Simulation summary

Task: estimate the optB88-vdW result for orthorhombic Ga3As2Sb (C2221) (remark: doubtful: it includes the strain energy of another functional's geometry).
Answer: ΔE relative to the I-4m2 configuration -5.905 meV per atom

Q: What does PBEsol give for orthorhombic Ga3PSb2 (C222) (remark: doubtful: it includes the strain energy of another functional's geometry)?
A: The ΔE relative to the I-4m2 configuration is -6.932 meV per atom.